SrNbO3 [R-3c], (11-20) surface, 8.5 Å film; DFT (LDA); WF 2.8 eV
Ta2RuCoNi4 [Cmmm]; DFT-r2SCAN; formation enthalpy -0.3 eV/atom